Calculated properties

With r2SCAN+rVV10, we obtain for a surface Si atom (bonded to F and 2 Si, and to N of the adsorbate; 1.3 Å below the adsorbate-free surface's top heavy atom) beside intact adsorbed SiMe3(NMe2) on F/Si(100)-(2×1) (1 ML, one F per dimer atom) (areal coverage of 0.85 per square nanometer) a r(Si-F) of 1.71 Å, a min. Si-Si bond distance of 2.38 Å, a longest Si–Si bond of 2.39 Å and a bond length between surface Si and adsorbate N of 2.00 Å.
Calculations on a surface Si atom (bonded to F and 2 N, and to O of the adsorbate; 0.7 Å below the adsorbate-free surface's top heavy atom) beside reacted H2O (split into OH (on Si) and H (on N)) on amorphous Si3N4 with 4.3 F and 4.3 NH per nm² (areal coverage of 0.86 per square nanometer) with r2SCAN+rVV10 (remark: one small patch, and a learned potential made the glass; the surface is metastable, as it has a lower form; other products may be lower) yield a r(Si-F) of 1.59 Å, a r(Si-N) of 1.74 Å and a bond length between surface Si and adsorbate O of 1.63 Å.